DD-PBE0 on HSE06 geometries run on C-type yttrium sesquioxide, oxygen vacancy defect, charge -1, spin 1/2, about C1 symmetry, nucleus: Y with 5 O at 2.28 to 2.30 Å, 4.0 Å from the atom with the most spin (remark: hardly checked against measurements for such a metal; the orbital term is left out, and may be large; the isotropic part lacks core polarization) finished: ⁸⁹Y isotropic hyperfine coupling constant = -50.8 MHz, Y-89 axial HFCC b (A∥ = a_iso + 2b) = -2.57 MHz